Calculated properties

We ran rev-vdW-DF2 on Si-covered Rh(100) surface (atomic Si adlayer) (periodic surface cell of 1.16 square nanometres) (remark: at best metastable in rev-vdW-DF2) and found that its ΔE$_f$ per adsorbate at 16.3 nm^-2 vs. SiH$_4$(g) and H$_2$(g), mean is -1.18 eV. We ran rev-vdW-DF2 on cyclo-CCHCHCHCH–Ni adsorbed on the Al termination of NiAl(100) and found that its shortest Ni-Al distance (adsorbate Ni, surface Al) is 2.31 Å, its shortest Ni(adsorbate)–Ni(surface) bond length is 2.64 Å, its shortest C-Al distance (adsorbate C, surface Al) is 1.99 Å, its longest C-C bond length in the adsorbate is 1.54 Å and its length of the longest Ni-C bond within the adsorbed species is 2.22 Å. We ran RPBE on diffusion of the pair of substitutional Cl and a vacancy on Ru sites along the Σ7 (321)[-111] symmetric tilt grain boundary in CsCl-type RuAl (remark: not checked against measurements) and found that its migration energy along [$\bar{1}$11] is 2.72 eV, its migration energy along [1$\bar{4}$5] is 2.72 eV, its lowest-direction migration energy relative to bulk is 0.57 eV and its migration barrier in the easiest direction minus the bulk's, plus the segregation energy is -1.55 eV. We ran DFT-r2SCAN on a complex of hafnium-site barium and an interstitial copper atom in monoclinic HfO$_2$ (charge -3, atom: Cu with 3 O at 1.94 to 2.47 Å and 4 Hf at 2.57 to 2.78 Å, part of the defect) and found that its net Bader charge on Cu in the ground state is -0.07 e. We ran DFT-r2SCAN on an O atom (bonded to 1 In and 2 Ga; 3.09 Å from the defect) (the higher in coupling of 2 such) at an O vacancy with one H 2.7 Å away (charge -1; as H on metal; the missing O was bonded to 1 Ga and 2 Zn; the metals nearest to the vacant site are Ga at 1.4 Å, Zn at 1.8 Å, Ga at 2.9 Å, Zn at 3.4 Å and Ga at 3.7 Å) in amorphous InGaZnO4 of low density (5.53 g/cm³) (remark: such values missed their lab check; a learned potential made the glass; metals trap two of the electrons, and in HSE06 such forms are almost never as stable as charge +1) and found that its ¹⁷O NMR quadrupolar coupling parameter C_Q is 5.67 MHz and its EFG asymmetry parameter η is 0.56. When the reaction SiH2Cl2* → SiH2Cl* + Cl* on Si-terminated NbSi2(10-12) precovered with 3.9 N(CH3)2 per nm² (1.53 nm² cell) is calculated with harmonic transition-state theory on rev-vdW-DF2 (remark: this method missed its lab check on clean surfaces' barriers; the barrier may be far too high, as the path may not begin at the reactant's lowest pose; the layer rearranges into a higher form than its reference, and a lower one may exist; getting through the layer probably has a higher barrier; the saddle is mainly another motion than the bond's breaking; further bonds break past the saddle), the log10 of the reactive uptake coefficient at 300 °C, excluding site blocking by the layer is -4.3. We ran DFT-PBEsol on layered hexagonal BeO doped with 50 cat% Zn, held flat (cell and ions relaxed to zero stress, single Be$_{24}$Zn$_{24}$O$_{48}$ SQS cell) (remark: not checked against measurements) and found that its unit-cell parameter a is 3.033 Å and its lattice constant c is 4.795 Å. When an N vacancy with added H near the interface of Al2SiO5 on GaN(0001) (1.5 Å into the GaN from interface 1, the Ga face, (0001), of GaN against Al2SiO5) is calculated with HISS (remark: one site in one model; a metastable level in HSE06; the passivant doesn't stay bonded at the defect; the same calculation in HSE06 missed its lab check), the Fermi level position above the GaN VBM where the stable charge state changes between +1 and 0 is 2.30 eV. When the band of the antisymmetric Pt-C stretch of CH3 bonded to Pt (one mode per cell) at the reacting site after the step Pt(MeCp)Me3 → C9H15Pt* + H* (Pt(MeCp)Me3 dissociates at a C-H bond of the ring's methyl) on iridium(111) carrying a quarter monolayer of oxygen in fcc hollows, (2×2) (slab model with a cell area of 1.0 nm²) is calculated with DFT-PBEsol (remark: the product may have lower forms), the average length of the stretching bonds is 2.048 Å. When interstitial Ag in anatase TiO2 [I41/amd] (in the lowest form on its migration path) is calculated with DFT-PBEsol (remark: not checked against measurements), the min eig(P$_{ij}$), elastic dipole tensor, q = +1, E$_F$ − E$_{VBM}$ = 0 (positive for expansion) is 9.8 eV, the elastic dipole tensor, middle principal component, q = +1, E$_F$ at VBM, positive if the defect expands the lattice is 12.3 eV and the largest eigenvalue of the defect force-dipole tensor at charge +1, with the Fermi level at the valence band edge (positive when the defect expands the lattice) is 12.3 eV. When a bilayer of GaSe-type GaInS2 (S-In-Ga-S from the bottom) on SnSe2 in AbC BccB stacking (sites lettered from the bottom, anions in capitals, strained to a common lattice) is calculated with HSE06-D3(BJ) on r2SCAN+rVV10 geometries (remark: not checked against measurements; sensitive to the layer spacing, which this method didn't relax), the energy relative to AbC AbbA stacking is 4.91 meV per unit cell. When a surface Co atom (bonded to 9 Co, and to C of the adsorbate; 0.1 Å above the adsorbate-free surface's top heavy atom; one of 3 alike) beside reacted SiMe3(NHSiMe3) (split into C5H16NSi2 (on Co) and CH3 (on Co)) on Co(0001) (clean surface) (adsorbed at an areal density of 0.68/nm²) is calculated with r2SCAN ΔSCF on r2SCAN+rVV10 geometries (remark: its lab check passed, but had no case like this; its calibration, in a metal, may not carry over; other products may be lower; about the mean of a spin-split line), the binding energy of the Co 2p3/2 photoemission line (zero at the Fermi level, calibrated using one measured line) is 778.32 eV. We ran r2SCAN+rVV10 on the etch step *GaCl + Cl2(g) → *GaCl-Cl + Cl (on 1 P), where Cl is shared with Ga (Cl2 splitting its Cl-Cl bond; once the site has reacted with 1 Cl2) on uncovered GaP (110) crystal face (lateral cell size: 1.25 nm²) (remark: its k-points omit Γ, so the gap may be too wide) and found that its slab HOMO energy vs. vacuum before the reaction step is -6.19 eV and its lowest unoccupied orbital energy of the initial slab on the absolute vacuum scale is -4.35 eV. When Sn at the coincidence interface of Ir(111) with Si-terminated 3C-SiC(111) (one solute atom per 0.77 nm², matched at 4:3 surface cells, rotated by 30°, SiC strained by 1.9% and 1.9%) is calculated with DFT-r2SCAN (remark: not checked against measurements; an idealized interface, with no sites tried inside the SiC; the conductor would break within itself first; includes a transfer of charge that parted faces wouldn't have), the free-surface segregation energy of a solute from a substitutional site in bulk Ir to the SiC fracture surface (negative if bound) is -1.90 eV. We ran transition-state theory with Eckart tunneling on r2SCAN-D4//ωB97X-D3(BJ) on the reaction ZrF$_4$(g) + SiH$_2$Cl$_2$(g) → Zr(SiHCl$_2$)F$_3$(g) + HF(g) (remark: not checked against measurements) and found that its log10 of the high-pressure-limit rate constant (cm³ molecule⁻¹ s⁻¹) at 100 °C is -40.7, its log10 of the high-pressure-limit rate constant (cm³ molecule⁻¹ s⁻¹) at 200 °C is -34.9, its log10 of the high-pressure-limit rate constant (cm³ molecule⁻¹ s⁻¹) at 300 °C is -31.2 and its log10 of the high-pressure-limit rate constant (cm³ molecule⁻¹ s⁻¹) at 400 °C is -28.6. When the band of the O-H stretch of hydrogen-bonded OH bonded to two Zr (3 modes per cell) at the reacting site before the step O-H* + SiMe3(NMe2) → O-SiMe3* + HNMe2 on hydroxylated m-ZrO$_2$(001) with 7.5 bridging OH/nm² (slab model with a cell area of 1.1 nm²) is calculated with rev-vdW-DF2, the average length of the stretching bonds is 0.988 Å.